Calculated properties

At the PBE level, EuRh2Be3 (P6/mmm, no. 191) shows an E_form of -0.42 eV atom⁻¹.

At the r2SCAN level, ordered Ba0.25Ca0.75Se (P-3m1, no. 164) shows an E_form of -2.22 eV atom⁻¹.

At the PBE level, Gd2CuMnO6 (P21/c) shows an E_form of -2.36 eV atom⁻¹.

According to r2SCAN, Ni9RhIr2 (C2/m, no. 12) has an E_form of 0.01 eV atom⁻¹.

At the r2SCAN+rVV10 level, NaTlHg2F6 (R3, no. 146) shows an E_form of -1.95 eV atom⁻¹.

At the r2SCAN+rVV10 level, ordered Cs0.5K0.5PaSe3 (P-6m2, no. 187) shows an E_form of -1.53 eV atom⁻¹.

At the HSE06 level, Sr2GaNbO6 (I4/m, no. 87) shows an E_form of -2.79 eV atom⁻¹.

According to r2SCAN+U, CrTiO3 (P-1, no. 2) has an E_form of -2.75 eV atom⁻¹.

At the r2SCAN level, Mg2H(BH4)3 (R32) shows an E_form of -0.24 eV atom⁻¹.

According to r2SCAN, Re2NiBe2Si (Cmcm) (no spin) has an E_form of -0.42 eV atom⁻¹.

At the HSE06 level, Li3FeN2 (Ibam) shows an E_form of -0.50 eV atom⁻¹.

According to r2SCAN, CaCu2In (R-3m, no. 166) has an E_form of -0.21 eV atom⁻¹.

According to HSEsol, La3SbSe3 (Pnma, no. 62) has an E_form of -1.96 eV atom⁻¹.

According to r2SCAN, Sr2VN3 (C2/c, no. 15) has an E_form of -1.35 eV atom⁻¹.

At the PBE level, LaPt2B (P6_222, no. 180) shows an E_form of -0.92 eV atom⁻¹.

According to r2SCAN, ScZn3 (P6_3/mmc, no. 194) has an E_form of -0.33 eV atom⁻¹.